adsorbed molybdenum cluster of 2 atoms on clean AlN(10-10), lowest-energy isomer identified, without surface reaction / r2SCAN+rVV10 (remark: this method missed its lab check) / cluster binding energy per atom vs. separated adatoms on the surface (positive = bound): 1.14 eV / reaction energy for cluster(N) → cluster(N−1) + isolated adatom, all adsorbed: 2.28 eV / E_form per atom (vs. bulk metal): 2.66 eV / average binding energy per atom of the supported cluster, free-atom reference (positive = bound): 3.32 eV
monoclinic P21/c ZrO2 with 9.38% cation-site Cd doping and 4.69% of O sites vacant for charge compensation, σ = 0, single SQS configuration, Zr29Cd3O61 / r2SCAN+rVV10 (remark: not checked against measurements) / average high-frequency dielectric constant ε_∞: 4.77
gas-phase dissociative ionization e⁻ + InMe2I → InMe2 + I⁺ + 2 e⁻ / B2GP-PLYP-D3(BJ)//ωB97X-D3(BJ) (remark: not checked against measurements) / thermodynamic threshold (T = 0 K): 13.50 eV
AlBr on Mo(110) / r2SCAN+rVV10//rev-vdW-DF2 (remark: the same calculation in rev-vdW-DF2 missed its lab check on binding energies; some starts fell apart, so it may be short-lived) / Gibbs adsorption energy within the harmonic approximation at 200 °C and 10 Pa: -2.03 eV / Gibbs adsorption energy within the harmonic approximation at 300 °C and 10 Pa: -1.79 eV / Gibbs adsorption energy within the harmonic approximation at 400 °C and 10 Pa: -1.55 eV
fluorinated α-Al2O3(0001), with 15.3 bridging F per nm², after adsorbing 2.9 HF per nm², 1.37 nm² cell / r2SCAN+rVV10 (remark: a rebuilt layer, which a real surface needn't reach) / shift of the vacuum level from the unmodified surface, relative to the potential deep in the slab: -0.28 eV
interstitial hydrogen in amorphous indium gallium zinc oxide (In:Ga:Zn = 4:1:1), averaged over samples, Fermi level at E_C, chemical potential from ½H2 / HSE06 hybrid DFT (remark: a learned potential made the glass; the activation energy is too high, to judge by measurements) / ΔE_f(min) + ΔE_m(long-range) for charge state +1: -0.04 eV
amorphous InGaZnO4 of low density (5.24 g/cm³), O atom (bonded to 1 In, 1 Ga and 1 Zn; 2.99 Å from the defect) at interstitial H (charge -1; as a hydroxyl; nearest metals Zn at 2.4 Å, Zn at 2.4 Å, Ga at 2.6 Å, In at 2.9 Å and In at 3.5 Å) / r2SCAN meta-GGA (remark: not checked against measurements; a learned potential made the glass; it may ionize in a larger cell; metals trap two of the electrons, and in HSE06 such forms are almost never as stable as charge +1; without the cell's charged background, about 0.2 eV higher per unit of positive charge; with the core hole its sign may differ) / initial-state O 1s core-level binding energy shift relative to the O average in the defect-free film: -0.41 eV / change in the atom's initial-state O 1s binding energy on introducing the defect: -0.35 eV
m-HfO2, v_O–Al_Hf complex, charge -1, on the O site with 4 Hf at 2.14 to 2.25 Å, atom: O with 1 Al at 1.85 Å and 2 Hf at 2.03 to 2.13 Å, 1.9 Å from the defect / r2SCAN ΔSCF (remark: such values missed their lab check) / ΔE_B(O 1s) relative to the same site in the perfect lattice: -0.34 eV / ΔE_B(O 1s) relative to the perfect-crystal O site average: -0.58 eV / O 1s initial-state CLS vs. the equivalent site in defect-free bulk: -0.43 eV / final-state relaxation contribution to the O 1s BE shift from the perfect-lattice value at the same site: 0.09 eV
a-Ga-Zn-O (cation ratio Ga:Zn = 1:2), Ga atom (neighbours O at 1.85, 1.86 and 1.90 Å; nearest metal Zn at 2.85 Å; 3.9 Å from the defect) with the most spin in its sphere at an O vacancy holding one H (charge 0; as H on metal; the missing O was bonded to 4 Zn; nearest metals Zn at 1.7 Å, Zn at 2.0 Å, Zn at 2.3 Å, Zn at 2.7 Å and Zn at 3.2 Å) / r2SCAN meta-GGA (remark: not checked against measurements; a learned potential made the glass; it may ionize in a larger cell; this method's Ga and In couplings were 30 to 70% too small in two measured radicals; the isotropic part lacks core polarization; this form is never the stable one in HSE06) / ⁶⁹Ga isotropic hyperfine coupling constant: 2727 MHz / principal ⁶⁹Ga hyperfine coupling constant of smallest magnitude: 2653 MHz / ⁶⁹Ga hyperfine coupling A_yy (intermediate-magnitude principal value): 2655 MHz / principal ⁶⁹Ga hyperfine coupling constant of largest magnitude: 2874 MHz
Ru(0001), with a full layer of H in fcc hollows, O atom (in HO4Ru; bonded to Ru, and to 3 Ru of the surface) of reacted RuO4 (turned into HO4Ru (with H from the slab, on Ru)), coverage 0.99 per nm² / r2SCAN ΔSCF on r2SCAN+rVV10 geometries (remark: its lab check passed, but had no case like this; other products may be lower) / O 1s binding energy (referenced to the Fermi level, calibrated to one measured line): 530.77 eV
the gas-phase dissociation YOCl⁺ → YO + Cl⁺ / ωB97M-V//ωB97X-D3(BJ) (remark: not checked against measurements) / dissociation energy at 0 K: 8.98 eV
β-Ga2O3 in C2/m, Ca on Ga's site, in its lowest form at each charge / HSE06 hybrid DFT (remark: not checked against measurements) / E(+/0) - E_VBM: 0.46 eV / pressure dependence of the (+1/0) level above E_V, d(E_T − E_V)/dP: -2 meV/GPa / linear pressure coefficient of E_CBM − ε(+1/0): 48 meV/GPa
WP2 in Cmc21, r2SCAN structure, axes a < c < b / LAK + Boltzmann transport with a constant mean free path (remark: the same calculation in r2SCAN missed its lab check; so anisotropic that a polycrystal's value can lie far from the mean) / apparent carrier concentration from the magnitude of the mean Hall coefficient at 295 K: 0.950 ×10²² cm⁻³ / μ_Hall/ℓ (T = 295 K, MFP ℓ in nm): 1.54 cm2/V·s
Ir(CH2CHCHCH2)Cp adsorbed on Ir(211) / detailed balance with unit sticking on optB88-vdW//rev-vdW-DF2 (remark: the same calculation in rev-vdW-DF2 missed its lab check on binding energies) / log10(k_d/s⁻¹) for desorption at 200 °C: -27.0 / log10(k_d/s⁻¹) for desorption at 300 °C: -19.0 / log10(k_d/s⁻¹) for desorption at 400 °C: -13.4
α-quartz SiO2, Sn_Si–As_Si complex, charge +1, atom: O with 1 As at 1.67 Å and 1 Sn at 2.00 Å, 1.7 Å from the defect / r2SCAN meta-GGA / ground-state partial charge on oxygen from Bader analysis: -1.17 e / Δq_Bader(O) relative to the pristine bulk: 0.45 e
MgO in Fm-3m, vacancy of Mg next to interstitial H, in its lowest form at each charge / DD-r2SCAN (remark: not checked against measurements) / defect relaxation volume for q = 0: 2.2 Å^3
gas-phase reaction Te(NMe2)2 + NH3 → Te(NH2)(NMe2) + HNMe2 / ωB97M-V//PBE0-D3(BJ) (remark: not checked against measurements; the barrier from the reactants' complex may be much higher) / single-step enthalpy of the transition state relative to separated reactants at 298 K: 79.5 kJ mol⁻¹ / ΔG‡ (298 K, 1 bar), one step, relative to separated reactants: 125 kJ mol⁻¹ / ΔG‡ (500 K, 1 bar), one step, relative to separated reactants: 156 kJ mol⁻¹ / ΔG‡ (700 K, 1 bar), one step, relative to separated reactants: 186 kJ mol⁻¹
amorphous In-Ga oxide (In:Ga = 3:1), O atom (bonded to 2 In and 1 Ga at 1.85 to 2.14 Å), defect-free, quenched sample 1 / HSE06 on r2SCAN geometries (remark: such values missed their lab check; a learned potential made the glass) / ¹⁷O quadrupolar coupling constant C_Q: 6.35 MHz
alpha-Ge, point defect Pt_Ge / r2SCAN meta-GGA / Bader charge on Pt for defect charge state q = 0: -0.80 e / Bader charge on Pt for defect charge state q = -1: -0.89 e
HfO2/SiO2 on Si(001), Si dangling bond (backed by two Si and one O) with added Br (charge 0; 0.2 Å into the Si from the Si/SiO2 interface at the channel's upper face; nearest its centre are Br at 1.1 Å, Si at 1.1 Å and O at 2.4 Å) in a stack / PBEsol on HSE06 geometries (remark: atoms' shifts narrowly missed their lab check; one small model of the interface) / defect-induced initial-state ΔE_B(Si 2p) for one atom at a distance of 1.1 Å from the defect center: 0.70 eV / defect-induced initial-state ΔE_B(O 1s) for one atom at a distance of 2.4 Å from the defect center: 0.22 eV / defect-induced initial-state ΔE_B(Si 2p) for one atom at a distance of 2.6 Å from the defect center: 0.03 eV / defect-induced initial-state ΔE_B(Si 2p) for one atom at a distance of 2.8 Å from the defect center: 0.05 eV / defect-induced initial-state ΔE_B(O 1s) for one atom at a distance of 3.0 Å from the defect center: -0.03 eV / defect-induced initial-state ΔE_B(O 1s) for one atom at a distance of 3.2 Å from the defect center: -0.06 eV
SiH2OC(CH3)(CHC(CH3)(O))* → SiHOC(CH3)(CHC(CH3)(O))* + H* on Ni(111) / harmonic transition-state theory on rev-vdW-DF2 (remark: this method missed its lab check on barriers) / log10 k_f(200 °C) in s⁻¹: 13.0 / log10 k_f(300 °C) in s⁻¹: 13.1 / log10 k_f(400 °C) in s⁻¹: 13.1 / log10 of the reverse reaction rate per site in s⁻¹ at unit coverages and 300 °C: 9.4
amorphous GaF3, reaction Ga* + F* + Hhfac(g) → Ga(hfac)* + HF(g) at a top Ga atom (originally bonded to 5 F), 1.39 nm² cell / rev-vdW-DF2//r2SCAN+rVV10 (remark: not checked against measurements; one site of one small amorphous model) / ligand-uptake reaction energy: -0.55 eV
amorphous WO3 with 4.1 OH/nm² (model of the native oxide on W), reaction Ru(PhEt)(Et-chd) → Ru(PhEt)* + Et-chd (Ru(PhEt)(Et-chd) = (1-ethyl-1,4-cyclohexadiene)(ethylbenzene)ruthenium), cell footprint 1.46 nm² / optB88-vdW//r2SCAN+rVV10 (remark: r2SCAN+rVV10 missed its lab check on barriers; a lower path may exist; an electron probably moves on adsorption; crowded by its periodic images; from a constrained structure, not a true saddle; may be too low, as electrons probably enter the slab's coarsely sampled conduction band; one patch of a glass that a learned potential made; the adsorbed molecule is an ion) / E_TS − E_IS, with the adsorbed state as initial state (IS): 1.01 eV
hydroxylated (111)-oriented slab of bixbyite In2O3 with 3.4 bridged OH groups per nm², surface In atom (bonded to 5 O, and to O of the adsorbate; 1.7 Å below the adsorbate-free surface's top heavy atom; one of 3 alike) beside the adsorbed product of the step OH* + MeSO3H → O3SMe* + H2O, 0.56 nm⁻² coverage / r2SCAN+rVV10 (remark: the product may have lower forms) / min. In-O bond distance: 2.11 Å / longest In–O bond length: 2.25 Å / indium–oxygen bond distance to the adsorbate: 2.33 Å